[MACE-MPA-0+D3(BJ) (machine-learned potential)] Hf4S3Se5 [Cm, No. 8]: volume per atom = 23.0 A^3/atom
[rev-vdW-DF2] AlInO3 [P63/mmc], (10-10) surface, 8.5 Å film: VBM depth below vacuum = 5.87 eV